Computed values

With HSE06, we obtain for Ta3Cr (space group Immm) a volume of 16 Å³ per atom. Calculations on LaRu2B2 (space group Fddd) with r2SCAN yield an electron-phonon coupling constant λ of 0.396 and an electrons' mean free path at 300 K of 5.037 nm. With HSE06, we obtain for CsRbCdZn2O4 (space group Cm, #8) a calculated band gap of 2.7 eV. Calculations on NaBC (space group P63/mmc) (-1.5% biaxial strain in the (0001) plane) with PBEsol yield a calculated smallest direct gap of 0.570 eV. With r2SCAN, we obtain for HfTiNS (space group P63mc, #186) a resistivity at 300 K of 27 μΩ cm. With r2SCAN, we obtain for ordered Ga0.5Al0.5Sb (space group Pmm2, #25) (remark: without LO-TO splitting) a top optical phonon of 331 cm⁻¹. Calculations on Ca2AsPS6 (space group R3) (+1% biaxial strain in the (0001) plane) with LDA yield a calculated smallest direct gap of 2.209 eV. Calculations on I8BrCl3 (space group P1) with rVV10 (remark: doubtful) yield a hole mass (harmonic mean over directions) of 0.821 m_e. Calculations on Al3InPAsSb2 (space group Amm2, #38) with r2SCAN+D3(BJ) yield a volume of 26 Å³ per atom. With optB88-vdW, we obtain for Rb3LaF6 (space group C2/m) a calculated smallest direct gap of 5.873 eV. With mBJ, we obtain for LiGaSSe (space group I212121, #24) a calculated band gap of 3.8 eV. Calculations on Sc2MnRu3Si4 (space group C222, #21) with PBEsol (remark: doubtful: it relaxed to a cell whose proportions differ from the given one's by over 8%) yield a density of states within about 0.4 eV of the Fermi level of 0.626 states/eV per atom, a spin polarisation near the Fermi level of -13.83 %, a shear modulus (Hill average) of 64.20 GPa, a Young's modulus (Hill average) of 170.6 GPa, a highest zone-centre vibration of the computed cell of 466.6 cm⁻¹ and a largest spin moment on one atom of 2.040 μB.